Calculated properties

r²SCAN predicts that Ta2Te2Se3S3 in Pm (superlattice with a 1 + 1 repeat) (remark: doubtful: it includes the strain energy of another functional's geometry) has an E_f of -0.5 eV atom⁻¹. LDA gives SrNiS3 in P63/mmc (remark: doubtful: it includes the strain energy of another functional's geometry) an E_f of -1.0 eV atom⁻¹.